Task: estimate the r2SCAN+rVV10 result for a single B adatom on bare tetragonal W2N(001), of the β-Mo2N type (remark: not checked against measurements; the adatom is metastable, as it's lower once it enters or rearranges the surface; the slab's magnetism may be an artefact; the surface is metastable, as it has a lower form).
Answer: adatom binding energy relative to the free atom (negative = bound) -7.270 eV

Q: What does HSE06 on r2SCAN+rVV10 geometries give for wurtzite AlN with Zn on 8.33% of the cation sites and Hf on 8.33% of the cation sites ((0001) film at -1% biaxial strain, one quasi-random Al40Zn4Hf4N48 cell, lowest unconstrained path found for polarization reversal in 48 formula units) (remark: not checked against measurements)?
A: The polarization reversal barrier is 85.9 meV per formula unit.

Task: estimate the PBEsol on HSE06 geometries result for Cr on Al's site in α-Al2O3 [R-3c] (charge -2, spin 5/2, about C3 symmetry, nucleus: Al with 6 O at 1.78 to 2.02 Å, 3.01 Å from the atom with the most spin, mean of 3 alike) (remark: the isotropic part lacks core polarization).
Answer: ²⁷Al isotropic hyperfine coupling constant 1.48 MHz and axial part b of the aluminum-27 hyperfine interaction (A∥ = A_iso + 2b) 0.68 MHz

Task: estimate the PBEsol + harmonic transition-state theory on rescaled r2SCAN geometries and vibrations result for P migration by the interstitial mechanism in Ti2N [P42/mnm] (at rest P takes a site of N and pushes that atom out, in the fastest direction, along [001], under 1 bar of P2, as if the solution stayed dilute and no compound formed) (remark: not checked against measurements; the lowest interstitial has a host atom off its site, which may take a high barrier to reach; in the undisturbed crystal it would dissolve less, bind to vacancies more strongly and perhaps move faster; one saddle of the network is mostly a move of host atoms, with an assumed prefactor; a lower path may have been missed; reaching this path from the most stable site may cost more).
Answer: log10 permeability in atoms/(m·s) at 800 °C 16.1